[r2SCAN] In3AlAs3P in No. 123: electronic DOS in a window of about ±0.4 eV centered on the Fermi energy = 0.443 states/eV per atom
[DD-r²SCANH] wolframite-type ScTaO4 in P2/c: theoretical maximum gap around the Fermi energy = 6.578 eV, theoretical electronic gap between occupied and empty levels = 6.578 eV
[vdW-DF3-opt2] Ag7Al3 in Pmm2, (110) surface, 9.4 Å film: electronic DOS in a window of about ±0.2 eV centered on the Fermi energy = 0.328 states/eV per atom
[HSE12s] Sr2Ga6Al7Si in Immm, close pair (remark: doubtful: it includes the strain energy of another functional's geometry): energy of the pair relative to the two isolated defects = 0.239 eV
[PBEsol] TaMoIr2Co4 in Amm2: electronic DOS in a window of about ±0.4 eV centered on the Fermi energy = 0.814 states/eV per atom, degree of spin polarisation around EF = -0.87 %, maximum site-projected spin moment = 0.245 μ_B
[MACE-MPA-0 (machine-learned potential)] TiPd4Ni3Ge4 in No. 111: bulk modulus = 133 GPa
[PBEsol] Mn4GeS8(001) surface in No. 216, 13.9 Å thick layer: work function = 4.98 eV
[HSE06] Ca2PtO4 in No. 55, N_O (next to 2 Pt), 1-in-16 replacement: substitution energy = 3.55 eV
[r2SCAN] Mg3RhAg in No. 15, Cd_Mg (next to 2 Ag, 9 Mg and 3 Rh), 1-in-18 replacement: a-axis lattice constant = 4.573 Å, unit-cell parameter b = 16.38 Å, unit cell dimension c = 4.588 Å, average bond length at the dopant site (14 nearest neighbors) = 3.057 Å, ΔV/V (per-atom volumes) = -0.094 %
[r2SCAN] YCu3Ga2 in No. 191, Al_Ga, 1-in-12 replacement: a-axis lattice constant = 5.249 Å, unit cell dimension c = 3.932 Å, average bond length at the dopant site (6 nearest neighbors) = 2.484 Å, ΔV/V (per-atom volumes) = 0.019 %
[HSE06] Hf2CuGe, (010)-oriented film, slab thickness of about 8 Å, surface indexed in the ordered cell: work function = 3.61 eV
[PET-OMat-S (machine-learned potential)] Ti9In3O2 in No. 164, Nb_Ti (13-fold site), 1-in-18 replacement: substitution energy = 0.45 eV
[PBEsol] NiCdF6 in No. 148, Zn_Cd, 1-in-4 replacement: strong-absorption onset (α = 10 μm⁻¹) = 1.661 eV, refractive index at 193 nm = 1.037, k (193 nm) = 0.359
[HSE06] RbNaPb2As2(11-20) surface in No. 156, 4.3 Å thick layer: ionization potential (IP) = 3.10 eV
[r2SCAN] NiMoO4(110) surface in No. 63, 4.7 Å thick layer: electron affinity = 5.83 eV
[PBEsol+D3] K3AgAu2As2 in No. 12: ΔHf = -0.33 eV atom⁻¹